The (001) surface of In3Te [Pnma] (9.7 Å film) was studied in BEEF-vdW, where its electron work function equals 4.06 eV. Within BLYP, the (110) surface of TaAu2Cu [P4/mmm] (6.2-Å-thick slab) is found to have an electron work function of 4.05 eV. The (100) surface of Co2Cu5 [C2/m] (8.2-Å-thick slab) was studied in HSE06 hybrid DFT (remark: doubtful: the cells may be in different spin or electronic states, so their differences needn't come from the stated change), where its electron work function equals 4.37 eV. The (111) surface of AuCu3-type TmIn3 (5.3-Å-thick slab) was studied in DFT-LDA, where its electron work function equals 3.73 eV. Within PBEsol+D3(BJ), a film with its surfaces parallel to the (010) planes of Mg3Ga2Al (t_film ≈ 7 Å, surface ∥ parent {001}_tet) is found to have an electron work function of 3.61 eV. A (11-20) film of LiYbPb (about 10 Å thick, with Na for the outermost Li) was studied in HISS, where its electron work function equals 3.11 eV. Within DFT-LDA, the (001) surface of NbAu2 [Cmcm] (9.6-Å-thick slab) (remark: doubtful: the cells may differ in a second way, such as a distortion that only some of them made, so their differences needn't come from the stated change) is found to have an electron work function of 5.20 eV. The (101) surface of Fe4CoAl [P4/mmm] (10.7-Å-thick slab) was studied in r²SCAN+rVV10, where its electron work function equals 4.13 eV. Within DFT (PBEsol), the (100) surface of Zr2Sb [I4/mmm] (10.2-Å-thick slab) is found to have an electron work function of 3.64 eV. Within HISS, the (100) surface of SrAgCu [I-4m2] (8.5-Å-thick slab) is found to have an electron work function of 3.08 eV. The (100) surface of NbZnGa [P4/nmm] (5.5-Å-thick slab) was studied in optB88-vdW, where its electron work function equals 4.25 eV. A film with its surfaces parallel to the (100) planes of SrPdAuAs2 (about 9 Å thick, orientation given in the ordered crystal's axes, with cadmium in place of the outermost gold) was studied in r2SCAN meta-GGA, where its electron work function equals 3.81 eV. The (110) surface of PtPdTe4 [C2/m] (7.9-Å-thick slab) was studied in DFT (PBEsol), where its electron work function equals 4.73 eV. Within DFT-LDA, the (100) surface of Hf4RuRh3 [I4/mmm] (4.5 Å film) is found to have an electron work function of 3.85 eV. Within DFT (PBEsol), the (11-20) surface of ordered W0.5Mo0.5Ge [P-6m2] (9.5-Å-thick slab) is found to have an electron work function of 4.42 eV. The (110) surface of ordered Zr0.8Ti0.2Zn [P4/mmm] (6.9-Å-thick slab) was studied in DFT-LDA, where its electron work function equals 4.31 eV. A film with its surfaces parallel to the (100) planes of NbPt (slab thickness of about 9 Å) was studied in optB88-vdW, where its electron work function equals 4.95 eV. The (100) surface of ZrCuGeAs [P4/nmm] (9.2 Å film) was studied in HSE06 hybrid DFT, where its electron work function equals 4.54 eV. The (11-20) surface of Y2ZnGa3 [P3m1] (6.5-Å-thick slab) was studied in r2SCAN meta-GGA, where its electron work function equals 4.09 eV. The (100) surface of BaZn2Si2 [I4/mmm] (6.7-Å-thick slab) was studied in DFT-LDA, where its electron work function equals 3.77 eV. The (11-20) surface of La2PTe [R3m] (8.5-Å-thick slab) was studied in DFT (PBEsol), where its electron work function equals 2.82 eV. Within HSE06 hybrid DFT, the (10-11) surface of Ni6Ga8Al [R-3] (11.1-Å-thick slab) is found to have an electron work function of 4.55 eV. The (10-10) surface of MgRh3In2 [P-3m1] (3.9-Å-thick slab) was studied in HSE03, where its electron work function equals 4.43 eV. Within HSE06 hybrid DFT, the (10-10) surface of Zr3MnAl3Si2 [P-62m] (11.4 Å film) is found to have an electron work function of 3.65 eV. The (100) surface of YCoSn [Pnma] (10.8-Å-thick slab) was studied in EV93, where its electron work function equals 3.78 eV. The (110) surface of Hf2NbGe [P4/mmm] (4.9-Å-thick slab) was studied in r2SCAN meta-GGA, where its electron work function equals 4.44 eV. Within r2SCAN meta-GGA, the (101) surface of BaNiAuP [P4/nmm] (7.3-Å-thick slab) is found to have an electron work function of 3.66 eV. A film with its surfaces parallel to the (0001) planes of Ru2IrO6 (~8 Å thick ({111} of the parent cubic lattice), outermost O replaced by S) was studied in rMS-RPBEl, where its electron work function equals 5.07 eV. The (100) surface of ZrGaSe [P4/nmm] (9.1-Å-thick slab) was studied in r2SCAN meta-GGA, where its electron work function equals 4.21 eV. The (110) surface of TaWSi4 [P4/mmm] (9.1-Å-thick slab) was studied in r²SCAN+SOC, where its electron work function equals 4.23 eV. A film with its surfaces parallel to the (10-10) planes of Pd2Ga2Al (about 11 Å thick, orientation given in the ordered crystal's axes, with thallium in place of the outermost gallium) was studied in HSE06 hybrid DFT, where its electron work function equals 4.06 eV. Within r2SCAN meta-GGA, the (11-20) surface of Mg6Pd2Cu [P-3m1] (4.6 Å film) is found to have an electron work function of 3.45 eV.